Formula; System; Functional; Remark; Result
amorphous phase of In-Ga-Zn-O with 1:3:6 cation stoichiometry; Zn atom (bonded to 4 O at 1.92 to 2.06 Å), quenched structure 8, no defects; r2SCAN; "such values missed their lab check; a learned potential made the glass"; "zinc-67 quadrupolar coupling C_Q -19.7 MHz; electric-field-gradient (EFG) asymmetry η 0.69"
amorphous GaZnO_x (Ga/Zn = 1/2); "Zn atom (bonded to 4 O; 3.91 Å from the defect) at an O vacancy (charge 0; the missing O was bonded to 1 Ga and 3 Zn; nearest metals Zn at 1.4 Å, Ga at 1.7 Å, Zn at 1.9 Å, Zn at 2.4 Å and Zn at 3.4 Å)"; HSE06 on r2SCAN geometries; "such values missed their lab check; a learned potential made the glass"; zinc-67 quadrupolar coupling C_Q 23.4 MHz
glassy InGaZnO4; "Zn atom (bonded to 4 O; 3.39 Å from the defect) at an O vacancy with one H 3.5 Å away (charge -1; as H on metal; the missing O was bonded to 3 In and 1 Zn; the metals nearest to the vacant site are Zn at 1.5 Å, Zn at 1.7 Å, Zn at 1.8 Å, Zn at 2.4 Å and Zn at 3.2 Å)"; LAK on r2SCAN geometries; "such values missed their lab check; a learned potential made the glass; metals trap two of the electrons, and in HSE06 such forms are almost never as stable as charge +1; includes a lasting rearrangement of the glass"; zinc-67 quadrupolar coupling C_Q -19.6 MHz
amorphous GaZnO_x (Ga/Zn = 1/1); "Zn atom (bonded to 4 O; 2.92 Å from the defect) at interstitial H (charge -1; as H on metal; nearest metals Ga at 1.5 Å, Zn at 2.1 Å, Ga at 2.7 Å, Zn at 2.9 Å and Ga at 3.1 Å)"; LAK on r2SCAN geometries; "such values missed their lab check; a learned potential made the glass; usually not the lowest form at this charge"; zinc-67 quadrupolar coupling C_Q 20.8 MHz
amorphous In-Zn oxide (In:Zn = 1:3); "Zn atom (bonded to 3 O; to 4 O without the defect; 2.20 Å from the defect) at an O vacancy with one H 2.2 Å away (charge -1; as H on metal; the missing O was bonded to 1 In and 3 Zn; the metals nearest to the vacant site are Zn at 1.6 Å, In at 1.9 Å, Zn at 2.1 Å, Zn at 2.2 Å and Zn at 3.2 Å)"; r2SCAN; "such values missed their lab check; a learned potential made the glass; the structure isn't a minimum in HSE06; it may ionize in a larger cell; metals trap two of the electrons, and in HSE06 such forms are almost never as stable as charge +1"; "zinc-67 quadrupolar coupling C_Q 44.5 MHz; electric-field-gradient (EFG) asymmetry η 0.75"
amorphous In-Ga-Zn oxide (In:Ga:Zn = 3:2:1); Zn atom (bonded to 5 O at 1.99 to 2.27 Å), defect-free, quenched sample 3; HSE06 on r2SCAN geometries; "such values missed their lab check; a learned potential made the glass"; zinc-67 quadrupolar coupling C_Q 7.9 MHz
amorphous phase of In-Ga-Zn-O with 2:3:1 cation stoichiometry; "Zn atom (bonded to 4 O; 3.42 Å from the defect) at interstitial H (charge -1; as a hydroxyl; nearest metals Zn at 2.4 Å, In at 2.5 Å, In at 2.5 Å, Ga at 2.7 Å and Ga at 2.7 Å)"; LAK on r2SCAN geometries; "such values missed their lab check; a learned potential made the glass; metals trap two of the electrons, and in HSE06 such forms are almost never as stable as charge +1; the sign means little, as η is near 1"; zinc-67 quadrupolar coupling C_Q -9.1 MHz
amorphous GaZnO_x (Ga/Zn = 1/5); Zn atom (bonded to 4 O at 1.93 to 2.01 Å), quenched structure 7, no defects; r2SCAN; "such values missed their lab check; a learned potential made the glass"; "zinc-67 quadrupolar coupling C_Q 27.3 MHz; electric-field-gradient (EFG) asymmetry η 0.21"
amorphous In-Ga-Zn oxide (In:Ga:Zn = 5:1:6); Zn atom (bonded to 4 O at 1.90 to 2.07 Å) (the higher in coupling of 2 such), defect-free, quenched sample 5; HSE06 on r2SCAN geometries; "such values missed their lab check; a learned potential made the glass; the sign means little, as η is near 1"; zinc-67 quadrupolar coupling C_Q 21.9 MHz
amorphous phase of In-Ga-Zn-O with 3:1:1 cation stoichiometry; "Zn atom (with a share of the trapped electrons; neighbours O at 1.97, 2.00 and 2.04 Å; nearest metal In at 2.56 Å; 4.96 Å from the defect) at interstitial H (charge -1; as a hydroxyl; nearest metals Zn at 2.6 Å, In at 2.9 Å, In at 2.9 Å, Ga at 3.0 Å and In at 3.1 Å)"; r2SCAN; "such values missed their lab check; a learned potential made the glass; it may ionize in a larger cell; metals trap two of the electrons, and in HSE06 such forms are almost never as stable as charge +1; the sign means little, as η is near 1"; "zinc-67 quadrupolar coupling C_Q -10.5 MHz; electric-field-gradient (EFG) asymmetry η 0.74"
amorphous phase of In-Ga-Zn-O with 5:1:3 cation stoichiometry; "Zn atom (bonded to 4 O; to 5 O without the defect; 2.23 Å from the defect) at an O vacancy holding two H (charge +2; as one H on metal and a hydroxyl; the missing O was bonded to 2 In, 1 Ga and 1 Zn; nearest metals In at 2.2 Å, Zn at 2.2 Å, In at 2.3 Å, Ga at 2.3 Å and In at 3.4 Å)"; r2SCAN; "such values missed their lab check; a learned potential made the glass"; "zinc-67 quadrupolar coupling C_Q 41.2 MHz; electric-field-gradient (EFG) asymmetry η 0.17"
amorphous InZnO_x (In/Zn = 1/5); Zn atom (bonded to 4 O at 1.92 to 2.00 Å) (the 2nd highest in coupling of 3 such), quenched structure 6, no defects; HSE06 on r2SCAN geometries; "such values missed their lab check; a learned potential made the glass"; zinc-67 quadrupolar coupling C_Q -13.4 MHz